## VTe2 (R3m, rhombohedral), 2D sheet, 4 ML
r2SCAN+rVV10 results
total magnetic moment per atom: 0.3 μ_B/atom

## TiRhPtZn (I-4m2, tetragonal), (100) surface, 6.0 Å thick film
HSE results
DOS near E_F (about ±0.2 eV): 0.595 states/eV per atom

## RhNi4Cu4 (I4/mmm, tetragonal)
GGA-PBEsol results
C13: 176.7 GPa
C33: 263.0 GPa
C44: 119.0 GPa
largest on-site spin moment: 0.132 μB
Poisson's ratio ν_H in the Hill approximation: 0.331
longitudinal wave speed c_L in a polycrystal: 5.636 km/s

## D024 TiPd3
r²SCAN results
DOS near E_F (about ±0.4 eV): 0.454 states/eV per atom

## Pt2SSe2Te (P21), P substituting for Se (next to 2 Pt and 1 Te), 6.25% P
rVV10 results
remark: doubtful: the moment doesn't fit the electron count, so bands are partly filled on this k-mesh
net magnetic moment of the simulation cell (spin only): 0.653 μB
largest on-site spin moment: 0.106 μB

## Ta4Ni3PtSi4 (P-43m, cubic)
mBEEF results
DOS near E_F (about ±0.4 eV): 0.778 states/eV per atom
ΔE_mix vs. F-43m TaPtSi and F-43m TaNiSi: -6.457 meV per atom

## Ta4NbTe4 (I4/m, tetragonal)
LDA results
remark: doubtful: it includes the strain energy of another functional's geometry
ΔE_mix vs. I4/m Nb5Te4 and I4/m Ta5Te4: 24.76 meV per atom

## Ti4NiAgAl6 (Imm2, orthorhombic), neutral antisite silver on the titanium sublattice (next to 8 Al, 2 Ni and 2 Ti), relative to the pure elements, supercell of 24 atoms
GGA-PBEsol results
defect formation energy: 1.6 eV

## ErPt (Pnma, orthorhombic), (100) surface, 3.5 Å thick film
WC results
total magnetic moment per atom: 1.2 μ_B/atom

## Sc6Al2CN (I4/mmm, tetragonal), zinc atom occupying an aluminum lattice site, substitution level 1/6
r²SCAN results
substitution energy: 0.6 eV

## YNiAl4Ge2 (R-3m), (11-20) surface, 10.2 Å film
SevenNet-0 (machine-learned potential) results
specific surface energy: 0.9 J/m^2

## Ni4CuAg (P-1)
r²SCAN results
total magnetic moment per atom: 0.4 μ_B/atom

## PdNi3 (R-3m), (10-10) surface, 5.2 Å film
GGA-PBEsol results
DOS near E_F (about ±0.2 eV): 1.747 states/eV per atom
spin polarisation near the Fermi level: -76.17 %
largest on-site spin moment: 0.858 μB

## W6Ag (R-3), (10-11) surface, 7.8 Å film
vdW-DF-cx results
DOS near E_F (about ±0.2 eV): 0.864 states/eV per atom

## Hf2Fe2Zn (P4/mbm, tetragonal), neutral hafnium vacancy, relative to the pure elements, supercell of 30 atoms
HSE results
remark: doubtful: it includes the strain energy of another functional's geometry
defect formation energy: 0.9 eV

## β-UCdO4, neutral oxygen vacancy (3-fold site), supercell of 24 atoms
DD-RSH-CAM results
remark: doubtful
theoretical largest E_g near the Fermi energy: 3.296 eV

## TiV5Sb2 (P-4m2, tetragonal), neutral antisite titanium on the vanadium sublattice (site 1 of 2), relative to the pure elements, supercell of 32 atoms
GGA-PBEsol results
defect formation energy: -0.1 eV

## GeSi8C (R3m, rhombohedral), (11-20) surface, 5.6 Å thick film
HSE results
theoretical E_gap: 0.0 eV

## Sc3ZnN (Cmcm), (110) surface, 9.4 Å film
GGA-PBEsol results
DOS near E_F (about ±0.2 eV): 0.881 states/eV per atom

## CuSn2SeS3 (R-3m)
GGA-PBEsol results
unit-cell parameter a: 7.534 angstrom
lattice parameter c: 18.48 angstrom

## KBa3Nb4O12 (P4/mmm, tetragonal), chlorine atom occupying an oxygen lattice site (site 3 of 3), substitution level 1/24
GGA-PBEsol results
substitution energy: 4.3 eV

## AuSn5Sb4 (I4/mmm, tetragonal), (100) surface, 8.5 Å thick film
HISS results
WF: 4.9 eV

## Sn2Si7C (R3m, rhombohedral), (11-20) surface, 7.7 Å thick film
GGA-PBEsol results
specific surface energy: 1.2 J/m^2

## Y3NiGa3Si2 (P-62m, hexagonal)
PET-OMat-S (machine-learned potential) results
formation energy: -0.7 eV atom⁻¹

## NiSe5SF2 (P1, triclinic)
r2SCAN+rVV10 results
reciprocal of the direction-averaged inverse hole effective mass: 0.738 m₀

## RhSn4 (C2/m, monoclinic), neutral antisite rhodium on the tin sublattice, Rh-rich environment, 30 atoms per supercell
LAK results
remark: doubtful: it includes the strain energy of another functional's geometry
defect formation energy: -0.7 eV

## La4YCu5 (P4/mmm, tetragonal), (110) surface, 10.0 Å thick film
BLYP results
theoretical E_gap: 0.0 eV

## Ca2Ru3O8 (C2/m, monoclinic)
HSE results
remark: doubtful: it includes the strain energy of another functional's geometry
formation energy: -1.7 eV atom⁻¹

## CaMg2PAs (P3m1, trigonal), neutral magnesium vacancy (next to 1 As and 3 P), relative to the pure elements, supercell of 30 atoms
BEEF-vdW results
remark: doubtful: it includes the strain energy of another functional's geometry
defect formation energy: 3.2 eV

## Cu2ZnGeS2Te2 (Fmm2), neutral Ge vacancy, 32-atom cell, from the pure elements
r²SCAN results
defect formation energy: 1.4 eV

## In3GaAs4 (P3m1, trigonal), (11-20) surface, 8.4 Å thick film
r²SCAN results
electron affinity χ: 3.9 eV

## Pb7SnS8 (I4/mmm, tetragonal), silver atom occupying a lead lattice site (site 1 of 2), substitution level 1/14
r2SCAN+rVV10 results
remark: doubtful
substitution energy: 1.4 eV